DFT results

At the DFT (PBEsol) level, ordered Sn0.5Si0.5O2 (Cmmm) shows a static dielectric constant of 12.9. According to PBE+D3(BJ), ordered LaCl1.5I1.5 (Amm2) (+0.75% [100] uniaxial strain) has a static dielectric constant of 11.6.